DFT results

TbHI2 in R3m by r2SCAN+rVV10 => main component Vzz of the EFG tensor at H -0.38 ×10²¹ V/m², electric field gradient asymmetry η at the hydrogen nucleus 0.00, H quadrupolar coupling magnitude 0.027 MHz, highest-frequency H NQR line 0.020 MHz
LiHg2CdF8 in P-1 by r²SCAN => Hg magnetic moment 0.16 μB